Calculated properties

With MACE-MPA-0 (machine-learned potential), we obtain for Zr₃Pt₃Al₂Ga (Amm2) an atomic volume of 17.9 Å3/atom.

With DFT-PBEsol, we obtain for SrAgO2 (P4/mmm) an elastic Debye temperature θ_D of 389.4 K.

With DFT-r2SCAN, we obtain for MgCuO₂ (Cmme) a density of states within about 0.4 eV of the Fermi energy of 0.276 states/eV per atom.

Calculations on CaB₂Se₄ (I4/m) with DFT-r2SCAN yield an atomic volume of 22.0 Å3/atom.

Calculations on Sc2SSe2 (C2/m) with DFT-r2SCAN yield a harmonic average of the effective mass of holes over crystal directions of 0.435 m_e.

Calculations on In₄BiAs₂Sb (C222) (C222 order) with MACE-MPA-0 (machine-learned potential) yield an atomic volume of 33.9 Å3/atom.

Calculations on HfFe₄Co (F-43m) with PET-OMat-S (machine-learned potential) yield a G_VRH of 66.57 GPa, a polycrystalline Young's modulus (Hill) of 174.9 GPa, an elastic modulus C11 of 227.8 GPa, an elastic modulus C12 of 120.8 GPa, an elastic modulus C44 of 77.03 GPa and a Poisson's ratio ν_H in the Hill approximation of 0.314.

Calculations on AuAl (P2₁/m) (+0.5% uniaxial strain along [001]) with mBEEF yield a density of states within about 0.2 eV of the Fermi energy of 0.226 states/eV per atom.

Calculations on PbZn2O3 (Immm) (at 2.5 GPa) with AM05 yield a harmonic average of the effective mass of holes over crystal directions of 0.760 m_e.

Calculations on Cs₂PdF₃Br (Amm2) with DFT (LDA) yield a calculated band gap of 1.55 eV.

Calculations on Mn2P (I4/mcm) with DFT-PBEsol yield a density of states within about 0.4 eV of the Fermi energy of 1.258 states/eV per atom.

Calculations on Nb₂Co₃Si Laves phase with DFT-r2SCAN (remark: doubtful: two programs disagree under PBEsol) yield a c lattice constant of 7.498 Å.